Compound  System  Method  Remark  Result
O vacancy near the amorphous SiO2/amorphous InGaZnO4 interface (model 2)  0.5 Å into the amorphous InGaZnO4 from interface 2, total charge 0, reaction: the O vacancy + H2 → 2 H on its cations  hybrid DFT (HSE06)  one path at one site in one model; not checked against measurements  forward barrier height 1.22 eV; reverse barrier 2.15 eV; reaction energy -0.93 eV
O vacancy near the interface of SiO2-on-Si(001) (structure model 2)  1.4 Å into the Si from interface 1, total charge 0, reaction: Si-Si + H2S → Si-SH + H-Si  hybrid DFT (HSE06)  one path at one site in one model; may include a change elsewhere in the stack; not checked against measurements  forward barrier height 1.19 eV; reverse barrier 1.74 eV; reaction energy -0.55 eV
Si dangling bond back-bonded to two C and one O near the SiO2/3C-SiC(001) interface  0.7 Å into the 3C-SiC from interface 1, total charge 0, reaction: Si• + H2 → Si-H + H  DFT (r2SCAN)  one path at one site in one model; the same calculation in HSE06 missed its lab check  forward barrier height 0.69 eV
Ge dangling bond backed by two Si and one Ge near the interface of SiO2 on relaxed Si0.25Ge0.75(001)  0.9 Å into the Si0.25Ge0.75 from interface 1, total charge 0, reaction: Ge-H + H′2 → Ge-H′ + HH′  r²SCAN+rVV10  one path at one site in one model; the same calculation in HSE06 missed its lab check  forward barrier height 2.98 eV
Ga dangling bond backed by two As atoms and one O atom near the Al2O3 interface with the cation-terminated (001) face of In0.5Ga0.5As  0.5 Å into the In0.5Ga0.5As from interface 1, the upper cation-terminated (001) face of In0.5Ga0.5As against Al2O3, total charge 0, reaction: Ga-H → bare Ga + H on a nearby anion  DFT (r2SCAN)  one path at one site in one model; not checked against measurements  forward barrier height 1.22 eV; reverse barrier 0.25 eV; reaction energy 0.98 eV
a Si dangling bond (backed by two Si and one O) near the interface of HfSiO4 on Si(001)  0.7 Å into the Si from interface 1, the upper (001) face of Si against HfSiO4, total charge 0, reaction: Si• + HF → Si-F + H  hybrid DFT (HSE06)  one path at one site in one model; the released atom ends up bonded, not free; not checked against measurements  forward barrier height 0.99 eV; reverse barrier 1.79 eV; reaction energy -0.80 eV
O vacancy near the interface of the (001) face of monoclinic HfO2 on amorphous SiO2  2.2 Å into the amorphous SiO2 from interface 1, total charge 0, reaction: among the atoms of Si-Si + NH3, a step that breaks Si-Si and N-H and forms Hf-O, Hf-N, Hf-O, Si-O and Si-H  DFT (r2SCAN)  one path at one site in one model; a more direct path may be much lower; not checked against measurements  forward barrier height 0.79 eV; reverse barrier 3.05 eV
near-interface trivalent germanium (two Ge back bonds, one O back bond), SiO2 on Ge(001)  0.6 Å into the Ge from interface 1, total charge 0, reaction: Ge• + HCl → Ge-Cl + H  r²SCAN+rVV10  one path at one site in one model; a route with other bond changes is lower; the released atom ends up bonded, not free; an end point may not be fully relaxed; may include a change elsewhere in the stack; more than one step, with one saddle converged; the path dips below its start; not checked against measurements  forward barrier height 1.28 eV